Simulation summary

Calculations on rutile NbO2 with revTPSS yield a DOS within ~0.2 eV of EF of 0.513 states/eV per atom.
Calculations on NbW7 in Im-3m, #229 with GGA-PBEsol yield a DOS within ~0.2 eV of EF of 0.441 states/eV per atom.
Calculations on RuSi2 in Fm-3m, #225 with GGA-PBE yield a DOS within ~0.2 eV of EF of 0.726 states/eV per atom and a ⟨vF⟩ of 5.708 10⁵ m/s.
Calculations on Cu6IrRh in P-6m2, #187 (+0.8% biaxial strain in the (0001) plane) with GGA-PBEsol yield a DOS within ~0.2 eV of EF of 0.904 states/eV per atom and an average of the two in-plane principal stresses (tension taken as positive) of 2.856 GPa.
Calculations on AlMoW in I4mm, #107 with optB88-vdW yield a DOS within ~0.2 eV of EF of 0.786 states/eV per atom and a ⟨vF⟩ of 3.479 10⁵ m/s.
Calculations on FSbW in P-6m2, #187 with LAK (remark: doubtful) yield a DOS within ~0.2 eV of EF of 0.691 states/eV per atom.
With PBE+rVV10L, we obtain for MnTe in P6_3/mmc, #194 (+1.5% biaxial strain in the (11-20) plane) (remark: doubtful) a DOS within ~0.2 eV of EF of 0.309 states/eV per atom.
With GGA-PBEsol, we obtain for CSi in P-6m2, #187 a DOS within ~0.2 eV of EF of 0.290 states/eV per atom, a ⟨vF⟩ of 10.73 10⁵ m/s and a ΔE relative to R3m of 1237 meV atom⁻¹.
Calculations on ordered NiAs0.5Sb0.5 in P-6m2, #187 (+3% uniaxial strain along [11-20], other dimensions held) with GGA-PBEsol yield a DOS within ~0.2 eV of EF of 0.585 states/eV per atom, a ⟨vF⟩ of 5.489 10⁵ m/s, an energy difference ΔE with respect to the unstrained lattice of 8.591 meV atom⁻¹ and a σ (uniaxial, tension positive) of 5.633 GPa.
Calculations on an ultrathin sheet of SeTeZr (-1% uniaxial strain in its plane, at right angles to a shortest lattice vector) with r²SCAN yield a DOS within ~0.2 eV of EF of 0.220 states/eV per atom.
With LDA, we obtain for an ultrathin sheet of MoSe4Ta a DOS within ~0.2 eV of EF of 0.592 states/eV per atom.
With r2SCAN+rVV10, we obtain for O6RuSr2Zr in P4/mmm, #123 (remark: not the ground state; doubtful) a DOS within ~0.2 eV of EF of 0.184 states/eV per atom and a maximum local spin moment of 1.483 μB.